Simulation summary

DFT (r2SCAN) predicts that a Ge dangling bond (backed by two Si and one Ge) with added H near the interface of SiO2 on relaxed Si0.5Ge0.5(001) (0.9 Å into the Si0.5Ge0.5 from interface 1) (remark: one site in one model; shallow levels aren't counted; a lower structure may be missing) has an equilibrium defect charge state across the full band gap of Si<sub>0.5</sub>Ge<sub>0.5</sub> of 0.00 e.
HISS gives the (Ge)(O)(Si)Si• center plus Cl near the interface between HfO<sub>2</sub>/SiO<sub>2</sub> and Si<sub>0.5</sub>Ge<sub>0.5</sub>(001) epitaxially strained to Si (0.6 Å beneath interface 1 in Si<sub>0.5</sub>Ge<sub>0.5</sub>, upper (001) Si<sub>0.5</sub>Ge<sub>0.5</sub>–SiO<sub>2</sub> interface) (remark: one site in one model; shallow levels aren't counted; a lower structure may be missing) an equilibrium defect charge state across the full band gap of Si<sub>0.5</sub>Ge<sub>0.5</sub> of 0.00 e.